Simulation summary

We ran r2SCAN+rVV10 on a Ni atom (in C3NiO3; bonded to 3 C, and to 3 Ru of the surface) of the adsorbed product of the step Ni(CO)4 → Ni(CO)3* + CO* on pristine Ru(0001) (adsorbate coverage of 0.99 per nm²) (remark: the product may have lower forms) and found that its shortest Ni-C bond distance is 1.75 Å, its longest Ni–C bond is 2.11 Å, its distance from Ni to the nearest surface Ru atom is 2.41 Å, its max. Ni-Ru bond length (adsorbate-substrate) is 2.56 Å and its vertical offset Δz from the highest non-H atom of the pre-adsorption surface is 2.0 Å.
When a Ni atom (in C3NiO3; bonded to 3 C, and to 2 Ni and Al of the surface) of reacted Ni(CO)4 (split into C3NiO3 (on Al and Ni) and CO (on Ni)) on pristine NiAl (110) facet (adsorbate coverage of 1.08 per nm²) is calculated with r2SCAN+rVV10 (remark: other products may be lower), the shortest Ni-C bond distance is 1.77 Å, the longest Ni–C bond is 1.93 Å, the shortest bond length Ni-Ni (to the surface) is 2.40 Å, the longest bond length Ni-Ni (to the surface) is 2.41 Å, the Ni–Al bond length to the surface is 2.51 Å and the vertical offset Δz from the highest non-H atom of the pre-adsorption surface is 1.8 Å.